We ran transition-state theory on r2SCAN+rVV10 on the reaction C6H9* + H2O → BuCCH + OH* at a full inhibitor layer of 1-hexyne (bound by BuCCH + OH* → C6H9* + H2O; 5.0 per nm²) on a-HfO2 slab with 6.7 surface OH per nm² (lateral cell area 1.19 nm², under 10 Pa of gas) (remark: this method missed its lab check on layers' densities and losses; one patch of a glass that a learned potential made; other bonds change too; the loss may only thin the layer; the reference surface relaxed to a lower form) and found that its log10 of the net turnover frequency in s⁻¹ at 150 °C, neglecting competing reactions is 4.2, its log10 of the net turnover frequency in s⁻¹ at 250 °C, neglecting competing reactions is 3.7, its log10 of the net turnover frequency in s⁻¹ at 350 °C, neglecting competing reactions is 3.3 and its log10 of the net turnover frequency in s⁻¹ at 450 °C, neglecting competing reactions is 3.0.

When RuO4 adsorbed on a full inhibitor layer of 1-octanethiol (bound by OctSH → C8H17S* + ½ H2; 6.1 per nm²) on pristine Cu(111) (lateral cell area 1.48 nm², under 10 Pa of gas) is calculated with transition-state theory on optB88-vdW//r2SCAN+rVV10 (remark: not checked against measurements; with estimated vibrations), the log10 of the equilibrium site occupancy (fraction of sites) by the intact molecule at 250 °C, neglecting reactions is -4.7.

We ran rev-vdW-DF2//r2SCAN+rVV10 on an inhibitor layer of butanethiol (bound by BuSH → C4H9S* + ½ H2) on (110) face of tungsten with a half monolayer of atomic oxygen adsorbed in threefold hollow positions (2×1 periodicity) (lateral cell area: 1.70 nm²) (remark: r2SCAN+rVV10 missed its lab check on layers' densities and losses) and found that its reaction energy per newly adsorbed molecule as the surface density rises from 0 to 0.6 molecules/nm² is -2.02 eV.

We ran transition-state theory on r2SCAN+rVV10 on the reaction C6H17N2Si* → CH2* + C5H15N2Si* at a full inhibitor layer of bis(dimethylamino)dimethylsilane (bound by SiMe2(NMe2)2 → SiC6H17N2* + ½ H2; 2.0 per nm²) on pristine Mo(110) (lateral cell area: 1.54 nm²) (remark: this method missed its lab check on layers' densities and losses; faster ways of decomposing weren't searched; the product can fall back, so it assumes a further step that takes 1 s; the products may lie far above their lowest places; with estimated vibrations) and found that its log10 of the net turnover frequency in s⁻¹ at 150 °C, neglecting competing reactions is 4.5, its log10 of the net turnover frequency in s⁻¹ at 250 °C, neglecting competing reactions is 3.5, its log10 of the net turnover frequency in s⁻¹ at 350 °C, neglecting competing reactions is 2.9 and its log10 of the net turnover frequency in s⁻¹ at 450 °C, neglecting competing reactions is 2.4.

When the reaction Ru(dmpd)* + H2 → RuH(dmpd)* + H* (with that H on an atom that held the fragment) on methylated amorphous SiO2 (a model of SiOCH), with 2.8 Si-CH3 and 1.4 OH per nm², carrying the product of O-H* + Ru(dmpd)2 → O-Ru(dmpd)* + Hdmpd (1.45 nm² cell) is calculated with r2SCAN+rVV10 (remark: not checked against measurements; one patch of a glass that a learned potential made; the precursor's own reaction is doubtful; the slab may have a lower form), the reaction barrier from the adsorbed state is 1.01 eV, the energy of the transition state with respect to the separated reactants is 0.47 eV and the reaction energy to the adsorbed products, relative to the separated reactants is 0.37 eV.

We ran rev-vdW-DF2//r2SCAN+rVV10 on the reaction Ru(EtCp)* + H2 → RuH* + EtCpH on TiN(111), with a full layer of O in the places of the next N, and H on one O in three, carrying the product of O-H* + Ru(EtCp)2 → O-Ru(EtCp)* + EtCpH (0.93 nm² cell) (remark: not checked against measurements; a structure isn't fully relaxed; the precursor's own reaction is doubtful) and found that its reaction energy to the adsorbed products, relative to the separated reactants is 0.51 eV, its reaction energy including product desorption, relative to the separated reactants is 2.60 eV and its ΔE_des (gaseous product) is 2.09 eV.

We ran transition-state theory on r2SCAN+rVV10 on the reaction Ru(EtCp)* + H2 → RuH* + EtCpH on amorphous MoO3 with 4.1 OH per nm² (a model of molybdenum's native oxide), carrying the product of O-H* + Ru(EtCp)(dmpd) → O-Ru(EtCp)* + Hdmpd (lateral cell area 1.46 nm², under 10 Pa of gas) (remark: not checked against measurements; from a constrained structure, not a true saddle; one patch of a glass that a learned potential made; the precursor's own reaction is doubtful; with estimated vibrations) and found that its log10 of the net turnover frequency in s⁻¹ at 150 °C, neglecting competing reactions is -21.4, its log10 of the net turnover frequency in s⁻¹ at 250 °C, neglecting competing reactions is -15.9, its log10 of the net turnover frequency in s⁻¹ at 350 °C, neglecting competing reactions is -12.1 and its log10 of the net turnover frequency in s⁻¹ at 450 °C, neglecting competing reactions is -9.4.

We ran HSE06-D3(BJ)//r2SCAN+rVV10 on tricarbonyl(trimethylenemethane)ruthenium adsorbed on a full inhibitor layer of aniline (bound by aniline → C6H6N* + H*; 2.7 per nm²), less one molecule per cell, on bare a-Al2O3 (lateral cell area: 1.11 nm²) (remark: not checked against measurements; one patch of a glass that a learned potential made) and found that its molecular ΔE_ads (negative for binding) is -1.08 eV.

We ran transition-state theory on r2SCAN+rVV10 on the reaction Si-H* + Ru(tmm)(CO)3 → Si-Ru(CO)3(tmm·H)* (Ru(tmm)(CO)3 = tricarbonyl(trimethylenemethane)ruthenium) at a full inhibitor layer of (dimethylamino)trimethylsilane (bound by SiMe3(NMe2) + H* → SiC3H9* + C2H7N; 3.4 per nm²) on (OH + H)/Si(100)-(2×1) (1 OH and 1 H per dimer, all OH on the same side of the row) (lateral cell area 1.18 nm², under 10 Pa of gas) (remark: not checked against measurements; a surface atom is drawn up, over an unknown barrier; an electron may have moved between the precursor and the surface; from a constrained structure, not a true saddle; its electronic state is in doubt; other bonds change too; the final products' energy is unknown; with estimated vibrations) and found that its log10 of the net turnover frequency in s⁻¹ at 150 °C, neglecting competing reactions is -72.5, its log10 of the net turnover frequency in s⁻¹ at 250 °C, neglecting competing reactions is -58.9 and its log10 of the net turnover frequency in s⁻¹ at 350 °C, neglecting competing reactions is -49.6.

When the reaction HfCp2Me2 → C12H15Hf* + H* (by C-H scission; HfCp2Me2 = bis(cyclopentadienyl)dimethylhafnium) at a full inhibitor layer of trimethoxy(propyl)silane (bound by Si(nPr)(OMe)3 → SiC6H15O3* + ½ H2; 1.9 per nm²) on pristine Ru(0001) (lateral cell area: 1.57 nm²) is calculated with r2SCAN+rVV10 (remark: not checked against measurements; the inhibitors move aside, over an unknown barrier), the reaction energy to the adsorbed products, relative to the separated reactants is -0.34 eV.

We ran transition-state theory on optB88-vdW//r2SCAN+rVV10 on the reaction Ru(tmm)(CO)3 → C7H5O3Ru* + H* (by C-H scission, and then H2O leaves to the gas; Ru(tmm)(CO)3 = tricarbonyl(trimethylenemethane)ruthenium) at a full inhibitor layer of 3-hexyne (bound by hexyne + H* → C6H11*; 2.8 per nm²), less one molecule per cell, on Co native oxide surface model: wurtzite CoO(0001), 5.7 OH/nm², all bridging (lateral cell area 1.40 nm², under 10 Pa of gas) (remark: not checked against measurements; from a constrained structure, not a true saddle; the highest top is that of the by-product's leaving; the true top may be higher; this method nearly closes the oxide's gap; with estimated vibrations) and found that its log k (base 10, k in s⁻¹) for the surface reaction from the adsorbed state at 250 °C is -4.0.

We ran transition-state theory on HSE06-D3(BJ)//r2SCAN+rVV10 on tetrakis(dimethylamido)hafnium adsorbed on a full inhibitor layer of benzoic acid (bound by PhCOOH + NH2* → C7H5O2* + NH3; 4.3 per nm²), less one molecule per cell, on a-Si3N4 surface bearing 4.3 NH2 groups and 4.3 NH groups per nm² (lateral cell area: 1.16 nm²) (remark: not checked against measurements; one patch of a glass that a learned potential made; the slab has a lower form; with estimated vibrations) and found that its log10 of the molecular desorption rate constant in s⁻¹ at 150 °C is 10.6 and its log10 of the molecular desorption rate constant in s⁻¹ at 250 °C is 12.2.